compound  symmetry  case  method  result
AlY3O6  Cm, No. 8  -  HSE06@PBE  theoretical smallest direct gap 5.004 eV
GaAu2Gd2P  P-6m2, No. 187  at a pressure of 6 GPa  PBEsol  density of states at the Fermi level 0.581 states/eV per atom; spin polarisation near the Fermi level 18.50 %; largest spin moment on one atom 6.967 μB